RbK2VO4 in Pnma, hydrogen interstitial
functional: derived from HSE06, and from the study of a defect (r2SCAN, against HSE06's band edges)
formation energy of H⁺ at hydrogen's donor level: 2.06 eV

Ca3Al3Ge2TaO14 in P321, interstitial H
functional: derived from HSE06, and from the study of a defect (r2SCAN, against HSE06's band edges)
formation energy of H⁺ at hydrogen's donor level: 1.78 eV

SrGeO3 in P-1, interstitial H
functional: derived from HSE06, and from the study of a defect (r2SCAN, against HSE06's band edges, with one trapped carrier's self-interaction removed), and from the study of a defect (r2SCAN, against HSE06's band edges)
formation energy of H⁺ at hydrogen's donor level: 1.55 eV

LiGaZrSn2Ta2O13 in P21, interstitial H
functional: derived from HSE06, and from the study of a defect (r2SCAN, against HSE06's band edges)
formation energy of H⁺ at hydrogen's donor level: 1.82 eV

RbGa$_3$O$_5$ in Pmma, H$_{i}$ center
functional: derived from HSE06, and from a hydrogen-like model (on r2SCAN's band mass), and from the study of a defect (r2SCAN, against HSE06's band edges)
formation energy of H⁺ at hydrogen's donor level: 1.73 eV

BaSb2O6 in P-31m, interstitial H
functional: derived from HSE06, and from the study of a defect (r2SCAN, against HSE06's band edges, with one trapped carrier's self-interaction removed), and from the study of a defect (r2SCAN, against HSE06's band edges)
formation energy of H⁺ at hydrogen's donor level: 1.52 eV